We ran r²SCAN+rVV10 on tetragonal niobium tin telluride (Nb$_4$SnTe) (#99) and found that its density is 8.49 g/cm³, its energy above competing phases is 177 meV/atom, its cohesive energy is 5.63 eV/atom and its states at Fermi level is 0.72 per eV per atom.

When orthorhombic CaLa(O$_2$)$_2$F (#62) is calculated with r2SCAN, the density is 4.72 g/cm³, the energy above competing phases is 115 meV/atom and the cohesive energy is 5.22 eV/atom.

When NaSr2Ta3O9 (P-3c1) is calculated with r2SCAN, the density is 7.68 g/cm³, the energy above competing phases is 24 meV/atom, the cohesive energy is 6.66 eV/atom and the states at Fermi level is 0.19 per eV per atom.

When cubic intermetallic AgHg$_3$ (#221) is calculated with r2SCAN, the density is 13.46 g/cm³, the energy above competing phases is 101 meV/atom, the cohesive energy is 0.96 eV/atom and the states at Fermi level is 0.34 per eV per atom.

When tetragonal MgGa$_2$SiN$_4$ (#121) is calculated with r2SCAN, the density is 4.70 g/cm³, the energy above competing phases is 29 meV/atom and the cohesive energy is 4.88 eV/atom.

We ran r2SCAN on CsHo2Te3 (P-3m1) and found that its density is 6.65 g/cm³, its energy above competing phases is 12 meV/atom and its states at Fermi level is 0.27 per eV per atom.

When trigonal gold scandium telluride (AuScTe$_2$) (#164) is calculated with r²SCAN+rVV10, the density is 8.09 g/cm³, the energy above competing phases is 157 meV/atom and the cohesive energy is 4.02 eV/atom.

We ran r2SCAN on orthorhombic Li$_2$SiP$_2$ (#43) and found that its density is 1.99 g/cm³, its energy above competing phases is 21 meV/atom and its cohesive energy is 3.52 eV/atom.

We ran r2SCAN on trigonal intermetallic Rb$_3$Au$_3$Zn$_4$ (#164) and found that its density is 6.21 g/cm³, its energy above competing phases is 17 meV/atom and its states at Fermi level is 0.27 per eV per atom.

We ran r²SCAN+rVV10 on chalcopyrite zinc tin nitride (#122) and found that its density is 6.59 g/cm³, its energy above competing phases is 7 meV/atom and its cohesive energy is 3.83 eV/atom.

We ran r2SCAN on cubic intermetallic Ti$_2$FeRu (#225) and found that its density is 7.71 g/cm³, its energy above competing phases is 21 meV/atom, its cohesive energy is 5.60 eV/atom and its states at Fermi level is 0.21 per eV per atom.

When cubic rubidium germanide (#218) is calculated with r²SCAN+rVV10, the density is 3.73 g/cm³, the energy above competing phases is -116 meV/atom and the cohesive energy is 2.73 eV/atom. Measurements on it find a density of 3.63 g/cm³ (cubic).

We ran r2SCAN on BiIn2S4 (P4/nnc) and found that its density is 4.76 g/cm³, its energy above competing phases is 22 meV/atom and its cohesive energy is 3.33 eV/atom.

We ran r2SCAN on trigonal BiCdTeI$_3$ (#156) and found that its density is 5.80 g/cm³ and its cohesive energy is 2.14 eV/atom.

We ran r2SCAN on Sr3(BO3)P (P63/mmc) and found that its density is 3.83 g/cm³, its energy above competing phases is -44 meV/atom and its cohesive energy is 5.51 eV/atom.

We ran r²SCAN+rVV10 on Na3Nb3MoTe8 (P63/mmc) and found that its density is 6.24 g/cm³, its energy above competing phases is 19 meV/atom and its cohesive energy is 3.99 eV/atom.